Computed values

As measured, AgZnPS4 (orthorhombic, Pna21) has a density of 3.829 g/cm³ (calculated from X-ray cell). According to r2SCAN meta-GGA, AgZnPS$_{4}$ (space group No. 82) has a modulus of rigidity of 16.4 GPa, a Young's modulus of 43.5 GPa, a negative ratio of transverse to axial strain of 0.32, a theoretical density of 3.54 g/cm3, a hydrostatic bulk modulus of 40.4 GPa and a universal anisotropy index A^U of 0.80.